RbMoO<sub>3</sub> in Pm-3m | r²SCAN | contrast of the reflectance between polarisations at 633 nm: 0 points | mean ε2 of the transitions between bands from 800 to 2500 nm: 0.4 | mean absorption of a small sphere in water from 700 to 1350 nm: 45.2 μm² per μm³ | mean absorption of a small sphere in water from 400 to 700 nm: 4.7 μm² per μm³
In<sub>11</sub>HfSn<sub>4</sub>O<sub>24</sub> in C2, wavelength: 633, thickness: 10 | r2SCAN+rVV10 | contrast of the reflectance between polarisations at 633 nm: 1 points | mean absorption of a small sphere in water from 400 to 700 nm: 9.5 μm² per μm³ | mean absorption of a small sphere in water from 700 to 1350 nm: 6.0 μm² per μm³ | mean ε2 of the transitions between bands from 800 to 2500 nm: 2.5
anti-ThCr2Si2-type La<sub>2</sub>BiO<sub>2</sub> | r²SCAN | contrast of the reflectance between polarisations at 633 nm: 28 points | redness a* less yellowness b*: 39
In3SnO6 in R-3 | r²SCAN | contrast of the reflectance between polarisations at 633 nm: 2 points | mean ε2 of the transitions between bands from 800 to 2500 nm: 0.1 | mean absorption of a small sphere in water from 700 to 1350 nm: 41.6 μm² per μm³ | mean absorption of a small sphere in water from 400 to 700 nm: 2.0 μm² per μm³
Ba<sub>5</sub>Bi<sub>6</sub>O<sub>18</sub> in P321 | r²SCAN | contrast of the reflectance between polarisations at 633 nm: 0 points | mean ε2 of the transitions between bands from 800 to 2500 nm: 0.5 | mean absorption of a small sphere in water from 700 to 1350 nm: 35.8 μm² per μm³ | mean absorption of a small sphere in water from 400 to 700 nm: 8.5 μm² per μm³
Ba<sub>2</sub>C<sub>3</sub> in I-43d | r²SCAN | contrast of the reflectance between polarisations at 633 nm: 0 points
Nd<sub>3</sub>ON<sub>2</sub> in P-3m1 | r²SCAN | contrast of the reflectance between polarisations at 633 nm: 23 points | mean ε2 of the transitions between bands from 800 to 2500 nm: 11.9 | mean absorption of a small sphere in water from 700 to 1350 nm: 33.4 μm² per μm³ | mean absorption of a small sphere in water from 400 to 700 nm: 12.1 μm² per μm³
Sc<sub>2</sub>Hf<sub>5</sub>N<sub>8</sub> in I4/mmm | r²SCAN | contrast of the reflectance between polarisations at 633 nm: 2 points | mean ε2 of the transitions between bands from 800 to 2500 nm: 1.1 | mean absorption of a small sphere in water from 700 to 1350 nm: 30.1 μm² per μm³ | mean absorption of a small sphere in water from 400 to 700 nm: 7.2 μm² per μm³